Computed values

reactant complex of the gas-phase abstraction Rh(Me-amd)(CO)2 + Br → Rh(CH3NC(CH2)NCH3)(CO)2 + HBr, doublet; Me-amd: N,N'-dimethylacetamidinate by ωB97X-D3(BJ) -> interatomic distance R(C-H) for the bond cleaved during the reaction 1.10 Å, C-H MBO (bond broken on reaction) 0.93, separation of the bromine and hydrogen atoms between which the reaction forms a bond 3.45 Å, Br-H Mayer bond order (bond formed by the reaction) 0.00
reactant complex of the gas-phase abstraction Al(CH3CH(CH3)O)(CH3)2 + O → Al(CH3CH(CH2)O)(CH3)2 + OH, 2S+1 = 3 by ωB97X-D3(BJ) -> interatomic distance R(C-H) for the bond cleaved during the reaction 1.10 Å, C-H MBO (bond broken on reaction) 0.95, separation of the oxygen and hydrogen atoms between which the reaction forms a bond 2.68 Å, O-H Mayer bond order (bond formed by the reaction) 0.00
the transition state of the gas-phase abstraction Cu(Me-amd) + O → Cu(CH3NC(CH3)NCH2) + OH, triplet path; Me-amd: N,N'-dimethylacetamidinate by ωB97X-D3(BJ) -> r_C–H (breaking bond) 1.31 Å, Mayer bond order of the breaking C–H bond 0.60, length of the forming O–H bond 1.28 Å, Mayer bond order between the bond-forming O and H atoms 0.41
transition state of the gas-phase abstraction Rh(MeCp)(chd) + CH3 → Rh(cyclo[C(CH2)CHCHCHCH])(chd) + CH4, doublet path; chd: 1,3-cyclohexadiene by ωB97X-D3(BJ) -> r_C–H (breaking bond) 1.28 Å, Mayer bond order of the breaking C–H bond 0.58, length of the forming C–H bond 1.42 Å, Mayer bond order between the bond-forming C and H atoms 0.48